DFT results

tetragonal SnO2 (P42/mnm) with 2.08% of the O atoms replaced by S (1.1×10²¹ cm⁻³), periodic array of neutral dopants, at the undoped r2SCAN lattice, site symmetry m, no spin-orbit coupling
functional: HSE06 on r2SCAN geometries
remark: not checked against measurements; another form is close in energy, and other methods may prefer it
computed mean energy of the S p level in the gap (above the valence band edge): 0.66 eV
computed bottom of the S p level in the gap (above the valence band edge): 0.63 eV
computed top of the S p level in the gap (above the valence band edge): 0.68 eV
fractional occupation of the S p impurity level within the gap: 100 %
share on S of the S p level in the gap: 50 %

S-substituted β-Ga2O3 (C2/m, S on O sites, S/(S+O) = 5.56 at.%, 3.2×10²¹ cm⁻³), periodic array of neutral dopants, site beside 3 Ga (1 of them tetrahedral), at the undoped r2SCAN lattice, no spin-orbit coupling
functional: r2SCAN
remark: not checked against measurements; the valence band edge is ill-defined
computed mean energy of the S p level in the gap (above the valence band edge): 0.43 eV
computed bottom of the S p level in the gap (above the valence band edge): 0.06 eV
computed top of the S p level in the gap (above the valence band edge): 0.69 eV
fractional occupation of the S p impurity level within the gap: 100 %
share on S of the S p level in the gap: 33 %

β-Ga2O3 (C2/m) with S on 2.78% of the O sites (1.6×10²¹ cm⁻³), periodic array of neutral dopants, site beside 3 Ga (1 of them tetrahedral), at the undoped r2SCAN lattice, no spin-orbit coupling
functional: r2SCAN
remark: not checked against measurements; the valence band edge is ill-defined
computed mean energy of the S p level in the gap (above the valence band edge): 0.34 eV
computed bottom of the S p level in the gap (above the valence band edge): 0.17 eV
computed top of the S p level in the gap (above the valence band edge): 0.46 eV
fractional occupation of the S p impurity level within the gap: 100 %
share on S of the S p level in the gap: 31 %